As measured, CdTe (zincblende, F-43m) at ambient pressure has a hole mass of 0.66 m_e (77 K). With PW91, we obtain for zinc-blende CdTe (space group F-43m) (at 2 GPa) a hole eff. mass (directional harmonic avg.) of 0.160 m_e.

Calculations on alpha-Ti (ε<sub>biax</sub> = -3.6% in the (0001) plane, all other strains zero) with GFN1-xTB (tight binding) yield a strain energy per atom of 55.23 meV/atom and a half-trace of the in-plane stress tensor (compression negative) of -15.65 GPa.

With revTPSS, we obtain for AlB2-type VB<sub>2</sub> a density of states within about 0.4 eV of the Fermi energy of 0.379 states/eV per atom.

Calculations on Ga3AlSb4 (space group P-4m2) with HSE06@PBE yield a calculated energy gap of 0.95 eV.